Simulation summary

We ran LAK on r²SCAN geometries on an O atom (bonded to 4 In; 2.75 Å from the defect) at interstitial H (charge +1; as a hydroxyl; nearest metals Ga at 2.5 Å, In at 2.6 Å, In at 2.8 Å, In at 3.1 Å and In at 3.3 Å) in amorphous In-Ga-Zn-O (In:Ga:Zn = 3:2:1) (remark: such values missed their lab check; a learned potential made the glass) and found that its oxygen-17 quadrupolar coupling C_Q is -2.56 MHz.
We ran rev-vdW-DF2//r²SCAN+rVV10 on the reaction AlMe2(OiPr) → AlMe(OiPr)* + Me* (dissociative adsorption) on bare TiN(100) (1.16 nm² cell) (remark: not checked against measurements; its electronic state is in doubt) and found that its energy of the product relative to the separated reactants is -0.55 eV.
We ran HSE on manganese at an interstitial site (Mn_i) in alpha-As2Se3 (remark: a lower state may be missing; a further charge may be stable; this method missed its lab check) and found that its highest thermodynamically stable charge state is 2 e.
When gaseous Mo(CO)(CNMe) (name: carbonyl(methyl isocyanide)molybdenum) is calculated with binary-encounter-Bethe (BEB) theory on G0W0 levels//ωB97X-D3(BJ) (remark: not checked against measurements; a ground state's spin is unsure), the maximum total electron ionization cross section σ_max is 18.7 Å² and the position of the maximum in the electron ionisation cross-section is 70 eV.